DFT results

Formula, System, Functional, Remark, Result
O interstitial in low-density amorphous InGaZnO4 (5.53 g/cm³), "at a site where it rests at charge 0 as a peroxide ion, with O bonded to Zn at 1.89 Å, In at 2.10 Å, and O bonded to Ga at 1.88 Å, Zn at 2.13 Å, Fermi level at the conduction band minimum, against ½O2", r²SCAN, "a learned potential made the glass; not checked against measurements, and a related check on crystals missed; one site in one model; includes a lasting rearrangement of the glass", formation energy (charge -2) -0.44 eV
c-C(CH)CHCHCHCH/Ir(211), -, r2SCAN+rVV10//rev-vdW-DF2, the same calculation in rev-vdW-DF2 missed its lab check, formation energy (against CH4(g) and H2(g)) 5.21 eV
AlH(CH2CHCH2) on the Al/Co-terminated (110) surface of CoAl, -, RPBE//rev-vdW-DF2, the same calculation in rev-vdW-DF2 missed its lab check, "formation energy (against Al(s), CH4(g) and H2(g)) 2.42 eV"
O-site F in amorphous Ga-Zn mixed oxide ([Ga]:[Zn] = 1:1), "fourfold O site in the pristine host with Ga at 1.83 Å and Zn at 1.97, 2.07 and 2.31 Å, EF = EC, ½F2 and ½O2 as references", HISS, a learned potential made the glass; not checked against measurements; one site in one model, formation energy (charge +1) 0.11 eV; formation energy (charge -1) 0.44 eV